{"compound": "aqueous oxidation of the Si-C bond of SiF3-CH3 (a cluster model of a low-k organosilicate) by HO2⁻", "system": "3 extra explicit H2O, [etchant] = 1 M, multistep oxidation pathway", "method": "ωB97M-V/SMD//B3LYP-D4", "remark": "this method missed its lab check; B3LYP-D4 and ωB97M-V disagree, so the saddle may be misplaced; probably too high, as this functional overestimates saddles with a long O-O bond", "gas-phase ΔEel part of the activation Gibbs energy at 25 °C [kJ/mol]": 181.6, "continuum solvation correction ΔΔG_solv to the free-energy barrier at 25 °C [kJ/mol]": -24.5, "ZPE contribution to ΔG‡ at 25 °C [kJ/mol]": -15.9, "thermal enthalpy contribution to the Gibbs free energy of activation at 25 °C [kJ/mol]": 5.5, "entropic component of the activation free energy (−TΔS, 25 °C) [kJ/mol]": -12.0}
{"compound": "the aqueous oxidation of the Ge-Si bond of Ge(SiH3)(OH)2-SiH3 (a cluster model of SiGe) by peracetic acid", "system": "3 further explicit waters, etchant at 1 mol/L, multistep oxidation", "method": "ωB97M-V/SMD//B3LYP-D4", "remark": "this method missed its lab check; ωB97M-V's barriers for Ge and SiGe are far above those from measured etch rates", "gas-phase ΔEel part of the activation Gibbs energy at 25 °C [kJ/mol]": -7.6, "continuum solvation correction ΔΔG_solv to the free-energy barrier at 25 °C [kJ/mol]": 16.5, "ZPE contribution to ΔG‡ at 25 °C [kJ/mol]": 6.8, "thermal enthalpy contribution to the Gibbs free energy of activation at 25 °C [kJ/mol]": -3.2, "entropic component of the activation free energy (−TΔS, 25 °C) [kJ/mol]": 61.8}
{"compound": "cleavage of the Si–C bond by HF in water for the Si(NH2)3-CH2SiH3 cluster model of SiCN", "system": "3 additional explicit water molecules, 1 M etchant, associative mechanism", "method": "ωB97M-V/SMD//B3LYP-D4", "remark": "this method missed its lab check; probably overstates the barrier, as another protonated group would leave first", "gas-phase ΔEel part of the activation Gibbs energy at 25 °C [kJ/mol]": 64.6, "continuum solvation correction ΔΔG_solv to the free-energy barrier at 25 °C [kJ/mol]": 72.7, "ZPE contribution to ΔG‡ at 25 °C [kJ/mol]": -11.5, "thermal enthalpy contribution to the Gibbs free energy of activation at 25 °C [kJ/mol]": 1.4, "entropic component of the activation free energy (−TΔS, 25 °C) [kJ/mol]": -3.2}
{"compound": "reaction in water of the HF2⁻ anion with the silicon nitride model compound SiF3-NHSi(OH)3 to break the Si–N bond", "system": "3 additional explicit water molecules, 1 M etchant, associative mechanism", "method": "ωB97M-V/SMD//B3LYP-D4", "remark": "this method missed its lab check; ωB97M-V's Si-N barriers are far below those from measured etch rates", "gas-phase ΔEel part of the activation Gibbs energy at 25 °C [kJ/mol]": 56.5, "continuum solvation correction ΔΔG_solv to the free-energy barrier at 25 °C [kJ/mol]": -26.7, "ZPE contribution to ΔG‡ at 25 °C [kJ/mol]": -4.3, "thermal enthalpy contribution to the Gibbs free energy of activation at 25 °C [kJ/mol]": -3.5, "entropic component of the activation free energy (−TΔS, 25 °C) [kJ/mol]": 6.8}
{"compound": "cleavage of the Si–O bond by HF in water for the Si(OSiH3)(OH)F-OSiH3 cluster model of SiO2", "system": "3 additional explicit water molecules, 1 M etchant, associative mechanism", "method": "ωB97M-V/SMD//B3LYP-D4", "remark": "this method missed its lab check", "gas-phase ΔEel part of the activation Gibbs energy at 25 °C [kJ/mol]": -8.3, "continuum solvation correction ΔΔG_solv to the free-energy barrier at 25 °C [kJ/mol]": -10.3, "ZPE contribution to ΔG‡ at 25 °C [kJ/mol]": 7.1, "thermal enthalpy contribution to the Gibbs free energy of activation at 25 °C [kJ/mol]": -2.7, "entropic component of the activation free energy (−TΔS, 25 °C) [kJ/mol]": 58.9}
{"compound": "the aqueous cleavage of the In-O bond of In(OH)2(H2O)-OGa(OH)2(H2O) (a cluster model of an oxide of In, Ga, Zn or Sn, such as IGZO or ITO) by H3PO4", "system": "3 further explicit waters, etchant at 1 mol/L, a path on which the metal first binds the new group", "method": "ωB97M-V/SMD//B3LYP-D4", "remark": "this method missed its lab check; the metal has fewer neighbors than in many solids, so may react far more easily than its film; the metal may hold too few waters; ωB97M-V's barriers on metals are below measured ones; forms with a further bridge, which can be much lower, were left out", "gas-phase ΔEel part of the activation Gibbs energy at 25 °C [kJ/mol]": -5.7, "continuum solvation correction ΔΔG_solv to the free-energy barrier at 25 °C [kJ/mol]": 66.0, "ZPE contribution to ΔG‡ at 25 °C [kJ/mol]": -11.5, "thermal enthalpy contribution to the Gibbs free energy of activation at 25 °C [kJ/mol]": -0.9, "entropic component of the activation free energy (−TΔS, 25 °C) [kJ/mol]": 0.8}
{"compound": "hydrolytic cleavage in water of the silicon–fluorine bond on a halogen-etched silicon surface modeled as a SiH(SiH3)2–F cluster", "system": "associative mechanism, in pure water, 3 extra water molecules treated explicitly", "method": "ωB97M-V/SMD//B3LYP-D4", "remark": "this method missed its lab check", "gas-phase ΔEel part of the activation Gibbs energy at 25 °C [kJ/mol]": 78.2, "continuum solvation correction ΔΔG_solv to the free-energy barrier at 25 °C [kJ/mol]": -58.9, "ZPE contribution to ΔG‡ at 25 °C [kJ/mol]": 4.5, "thermal enthalpy contribution to the Gibbs free energy of activation at 25 °C [kJ/mol]": -2.1, "entropic component of the activation free energy (−TΔS, 25 °C) [kJ/mol]": 47.1}
{"compound": "reaction of H2O2 with Hf(OH)3–OHf(OH)3 (model compound for HfO2) in water that cleaves the Hf–O linkage but not the reagent's O–O bond", "system": "3 extra explicit H2O, [etchant] = 1 M, incoming ligand coordinates to the metal first", "method": "ωB97M-V/SMD//B3LYP-D4", "remark": "this method missed its lab check; the metal has fewer neighbors than in many solids, so may react far more easily than its film; the metal may hold too few waters; ωB97M-V's barriers on metals are below measured ones; forms with a further bridge, which can be much lower, were left out", "gas-phase ΔEel part of the activation Gibbs energy at 25 °C [kJ/mol]": 77.9, "continuum solvation correction ΔΔG_solv to the free-energy barrier at 25 °C [kJ/mol]": -15.7, "ZPE contribution to ΔG‡ at 25 °C [kJ/mol]": -10.2, "thermal enthalpy contribution to the Gibbs free energy of activation at 25 °C [kJ/mol]": -3.3, "entropic component of the activation free energy (−TΔS, 25 °C) [kJ/mol]": 5.9}